Simulation summary

We ran transition-state theory on RPBE//r²SCAN+rVV10 on the reaction O-Hf(C5H5)(NMe2)2* + MeOH → O-Hf(C5H5)(NMe2)(OMe)* + HNMe2 (co-reactant's ligand exchange; following O-H* + HfCp(NMe2)3 → O-Hf(C5H5)(NMe2)2* + HNMe2; the grafted Hf is bonded to one O of the surface) on hydroxylated (101) surface of α-cristobalite SiO2, 4.9 OH nm⁻², all single silanols (1.63 nm² surface cell) (remark: r2SCAN+rVV10 missed its lab check on barriers; a higher saddle may lie on the way; a lower path may exist) and found that its common logarithm of the rate constant in s⁻¹ for the adsorbed reactant to cross the barrier at 300 °C is 8.4 and its common logarithm of the rate constant in s⁻¹ for the adsorbed reactant to cross the barrier at 400 °C is 9.1. We ran transition-state theory on rev-vdW-DF2//r²SCAN+rVV10 on the reaction PH2C(CH3)3(g) → PH2* + C(CH3)3* (dissociative adsorption; PH2 goes to the Ge rest atom and C(CH3)3 to the Ge adatom) at an adatom and the nearest rest atom (bare Ge and bare Ge) on clean Ge(111)-2×2 adatom surface (1.66 nm² surface cell) (remark: r2SCAN+rVV10 missed its lab check on barriers) and found that its common logarithm of the rate constant in s⁻¹ for the adsorbed reactant to cross the barrier at 300 °C is 0.9, its common logarithm of the rate constant in s⁻¹ for the adsorbed reactant to cross the barrier at 400 °C is 2.6 and its common logarithm of the rate constant in s⁻¹ for the adsorbed reactant to cross the barrier at 500 °C is 3.9. When the reaction F* + H* → HF(g) (recombinative desorption) at two bonded surface atoms (Si-F and C-H) on otherwise H-covered 4H-SiC(11-20) (1.07 nm² cell) is calculated with transition-state theory on HSE06-D3(BJ)//r²SCAN+rVV10 (remark: r2SCAN+rVV10 missed its lab check on barriers; the products lie above the transition state), the decadic logarithm of the unimolecular rate constant in s⁻¹ for barrier crossing at 1100 °C is -0.1, the decadic logarithm of the unimolecular rate constant in s⁻¹ for barrier crossing at 1350 °C is 2.1 and the decadic logarithm of the unimolecular rate constant in s⁻¹ for barrier crossing at 1600 °C is 3.7. We ran transition-state theory on RPBE//r²SCAN+rVV10 on the reaction Al-N-H* + TaCl5 → Al-N-TaCl4* + HCl (next cycle's ligand exchange; following N-H* + AlMe3 → N-AlMe2* + CH4 and then N-AlMe2* + NH3 → N-AlMe(NH2)* + CH4 and then N-AlMe(NH2)* + NH3 → N-Al(NH2)2* + CH4; the grafted Al is bonded to one N and two NH2 of the surface) on β-Si3N4(0001) functionalized with 6.0 NH2 and 6.0 NH per square nanometer (1.50 nm² supercell) (remark: r2SCAN+rVV10 missed its lab check on barriers; a higher saddle may lie on the way; other bonds change too; this method's largest rise lies between other states) and found that its lg(k/s⁻¹) for passage over the barrier from the adsorbed state at 100 °C is 0.0, its lg(k/s⁻¹) for passage over the barrier from the adsorbed state at 200 °C is 2.9, its lg(k/s⁻¹) for passage over the barrier from the adsorbed state at 300 °C is 4.8 and its lg(k/s⁻¹) for passage over the barrier from the adsorbed state at 400 °C is 6.2. We ran transition-state theory on RPBE//r²SCAN+rVV10 on the reaction NH3 → NH2* + H* (dissociative adsorption) on W(110), with half a layer of O in threefold hollows (2×1) (1.13 nm² cell) (remark: r2SCAN+rVV10 missed its lab check on barriers) and found that its common logarithm of the rate constant in s⁻¹ for the adsorbed reactant to cross the barrier at 400 °C is 4.7. When the ligand transfer F* + AlCl2(CH3) → Cl* + AlFCl(CH3), which hands Cl to a top Hf atom (originally bonded to 6 F) on HfF4 (100) (1.52 nm² surface cell) is calculated with transition-state theory on ωB97M-V//r²SCAN+rVV10 (remark: r2SCAN+rVV10 missed its lab check on barriers; the products lie above the transition state), the log10 of the rate constant in reciprocal seconds for surmounting the barrier from the start of the path, at 150 °C is 11.2, the log10 of the rate constant in reciprocal seconds for surmounting the barrier from the start of the path, at 250 °C is 11.3 and the log10 of the rate constant in reciprocal seconds for surmounting the barrier from the start of the path, at 350 °C is 11.5. We ran transition-state theory on r²SCAN+rVV10 on the etch step (*Ge)2(*SiF)GeF → (*Ge)2GeF2 + *Si (F moving from its neighbour; once the site has reacted with 1 F2) on clean Si0.5Ge0.5(100)-p(2×2) with buckled dimers (1.22 nm² surface cell) (remark: this method missed its lab check on barriers; one random arrangement of the alloy) and found that its decadic logarithm of the rate coefficient in s⁻¹ for passage over the barrier at 25 °C is -27.9, its decadic logarithm of the rate coefficient in s⁻¹ for passage over the barrier at 250 °C is -10.2 and its decadic logarithm of the rate coefficient in s⁻¹ for passage over the barrier at 600 °C is -0.8. We ran transition-state theory on rev-vdW-DF2//r²SCAN+rVV10 on the reaction O-H* + SiBr4 → O-SiBr3* + HBr (first ligand exchange) on hydroxylated α-Al2O3 (0001) with a bridging OH density of 15.3 nm⁻² (1.37 nm² supercell) (remark: r2SCAN+rVV10 missed its lab check on barriers) and found that its lg(k/s⁻¹) for passage over the barrier from the adsorbed state at 300 °C is 4.8 and its lg(k/s⁻¹) for passage over the barrier from the adsorbed state at 400 °C is 5.9. We ran transition-state theory on rev-vdW-DF2//r²SCAN+rVV10 on the reaction Si-H* + Al(OiPr)3 → Si-Al(OiPr)2* + iPrOH (ligand exchange on a hydrogen-ended surface) on 2×1-reconstructed Si(100) surface with each dimer atom capped by a single hydrogen atom (1.18 nm² supercell) (remark: not checked against measurements; crowded by its periodic images; the products lie above the transition state) and found that its lg(k/s⁻¹) for passage over the barrier from the adsorbed state at 100 °C is 2.6, its lg(k/s⁻¹) for passage over the barrier from the adsorbed state at 200 °C is 4.8, its lg(k/s⁻¹) for passage over the barrier from the adsorbed state at 300 °C is 6.3 and its lg(k/s⁻¹) for passage over the barrier from the adsorbed state at 400 °C is 7.3. When the reaction Ni(CO)4 → Ni(CO)3* + CO* (dissociative adsorption) on bare Ta(110) (1.23 nm² cell) is calculated with transition-state theory on r²SCAN+rVV10 (remark: this method missed its lab check on barriers), the common logarithm of the rate constant in s⁻¹ for the adsorbed reactant to cross the barrier at 100 °C is 4.7, the common logarithm of the rate constant in s⁻¹ for the adsorbed reactant to cross the barrier at 200 °C is 6.4, the common logarithm of the rate constant in s⁻¹ for the adsorbed reactant to cross the barrier at 300 °C is 7.6 and the common logarithm of the rate constant in s⁻¹ for the adsorbed reactant to cross the barrier at 400 °C is 8.4. When the reaction OH* + EtOH → OEt* + H2O (surface group's replacement) on anatase TiO2(001) surface hydroxylated with 4.7 singly coordinated (terminal) OH per nm² (1.28 nm² surface cell) is calculated with transition-state theory on RPBE//r²SCAN+rVV10 (remark: not checked against measurements), the common logarithm of the rate constant in s⁻¹ for the adsorbed reactant to cross the barrier at 300 °C is 4.0 and the common logarithm of the rate constant in s⁻¹ for the adsorbed reactant to cross the barrier at 400 °C is 5.3. We ran transition-state theory on rev-vdW-DF2//r²SCAN+rVV10 on the reaction AsHC(CH3)3* → AsH* + H* + CH2C(CH3)2(g) (β-hydride elimination; the group's β H atom goes to a surface P atom that is bonded to its site) at two bonded surface atoms (In-AsHC(CH3)3 and P-H) on otherwise clean InP(110) (1.47 nm² cell) (remark: not checked against measurements; a lower path may exist) and found that its common logarithm of the reaction rate constant over the barrier (s⁻¹) at T = 400 °C is -2.7, its common logarithm of the reaction rate constant over the barrier (s⁻¹) at T = 550 °C is 0.5 and its common logarithm of the reaction rate constant over the barrier (s⁻¹) at T = 700 °C is 2.7. When the reaction F* + SiF3* → SiF4 (ligand's removal by a reducing agent's fragment; following SiF4 → SiF3* + F*; the grafted Si is bonded to one Pt of the surface) on bare Pt(111) facet (1.07 nm² surface cell) is calculated with transition-state theory on RPBE//r²SCAN+rVV10 (remark: not checked against measurements; its electronic state is in doubt), the common logarithm of the reaction rate constant over the barrier (s⁻¹) at T = 100 °C is 9.8, the common logarithm of the reaction rate constant over the barrier (s⁻¹) at T = 200 °C is 10.3, the common logarithm of the reaction rate constant over the barrier (s⁻¹) at T = 300 °C is 10.6 and the common logarithm of the reaction rate constant over the barrier (s⁻¹) at T = 400 °C is 10.8. When the reaction Te(C2H5)2(g) → TeC2H5* + C2H5* (dissociative adsorption; TeC2H5 goes to the Sb atom and C2H5 to the Ga atom) at two bonded surface atoms (bare Ga and bare Sb) on clean (110) face of GaSb (1.58 nm² surface cell) is calculated with transition-state theory on rev-vdW-DF2//r²SCAN+rVV10 (remark: r2SCAN+rVV10 missed its lab check on barriers), the common logarithm of the rate constant in s⁻¹ for the adsorbed reactant to cross the barrier at 400 °C is 2.7, the common logarithm of the rate constant in s⁻¹ for the adsorbed reactant to cross the barrier at 550 °C is 4.7 and the common logarithm of the rate constant in s⁻¹ for the adsorbed reactant to cross the barrier at 700 °C is 6.1. When the ligand transfer F* + SiCl2(CH3)2 → Cl* + SiFCl(CH3)2, which hands Cl to the added Ga atom (originally bonded to 6 F) on GaF3 (01-12) with one GaF3 unit added (2.01 nm² surface cell) is calculated with transition-state theory on r²SCAN+rVV10 (remark: this method missed its lab check on barriers; a bond has opened before the start, over an unknown barrier; a higher saddle may lie on the way; the barrier may be largely the molecule's release from another site), the lg(k/s⁻¹) at 150 °C, reactant already adsorbed is -2.2, the lg(k/s⁻¹) at 250 °C, reactant already adsorbed is 0.7 and the lg(k/s⁻¹) at 350 °C, reactant already adsorbed is 2.6. We ran transition-state theory on ωB97M-V//r²SCAN+rVV10 on the reaction OH* + EtOH → OEt* + H2O (surface group's replacement) on hydroxylated (010) surface of β-Ga2O3 with terminal and bridging OH densities of 5.8 and 5.8 nm⁻², respectively (1.37 nm² surface cell) (remark: not checked against measurements; the barrier may be largely the molecule's release from another site; the products lie above the transition state) and found that its common logarithm of the rate constant in s⁻¹ for the adsorbed reactant to cross the barrier at 400 °C is 7.4.